Calculated properties

formula	theory	remark	dimerisation energy (per dimer, negative if bound) [eV]
gaseous AlF2(CH3)	r²SCAN+rVV10	-	-2.16
gaseous InF2(C2H5)	RPBE//r²SCAN+rVV10	only r2SCAN+rVV10 has a lab check's verdict	-1.43